Crystal  Space group  Case  Theory  Remark  Result
Y4SeO2  R-3m  -  r²SCAN+SOC  -  electronic DOS in a window of about ±0.2 eV centered on the Fermi energy 0.432 states/eV per atom
Au5 Na1 Zn1  I-4m2  -  TASK  doubtful: the k-mesh, or the interpolation on it, may be too coarse  electronic DOS in a window of about ±0.2 eV centered on the Fermi energy 0.191 states/eV per atom
Hf1 In1 Sc2  P4/mmm  -  LAK  -  electronic DOS in a window of about ±0.2 eV centered on the Fermi energy 0.928 states/eV per atom; mean magnitude of the group velocity on the Fermi surface 3.381 10⁵ m/s
Ge2 Hf3  P4/mbm  at 7.5 GPa  hybrid DFT (HSE06)  -  electronic DOS in a window of about ±0.2 eV centered on the Fermi energy 0.482 states/eV per atom